{"compound": "2×1-reconstructed Si(001), otherwise H-terminated", "system": "reaction SiH2Cl2(g) → SiHCl2* + H* (dissociative adsorption) at the two atoms of one dimer (bare Si and bare Si), 2.36 nm² cell", "method": "transition-state theory on rev-vdW-DF2//r²SCAN+rVV10", "remark": "r2SCAN+rVV10 missed its lab check on barriers", "log10 of the rate constant in s⁻¹ from the adsorbed state at 800 °C": 11.3, "log10 of the rate constant in s⁻¹ from the adsorbed state at 1000 °C": 11.4}